Simulation summary

NbWS3Cl [P3m1] by HSE06+D3 → net moment 0.00 μB per atom
Al(SO4)F [#2] by r2SCAN meta-GGA → net moment 0.00 μB per atom
RaNiP2O7 [#14] by r2SCAN+U (remark: the magnetic order is undecided) → net moment 0.00 μB per atom
Y3NiAl3TiO12 [#206] by r2SCAN meta-GGA (remark: the magnetic order is undecided) → net moment 0.10 μB per atom